Computed values

1. Zr2PdAl2 (P4/mbm): LDA density of states within about 0.2 eV of the Fermi level 0.482 states/eV per atom
2. AuCdLaSb₂ (P3m1): HSE06 lowest optical phonon at the zone centre (negative if imaginary) 49.47 cm⁻¹